revTPSS gives intermetallic TaCoNi [Imma, #74] a theoretical band gap of 0.00 eV.